Compound  System  Theory  Calculated minimum vertical band gap [eV]
SnP₂S₆  2D sheet, +1% equibiaxial in-plane strain  GGA-PBE  1.483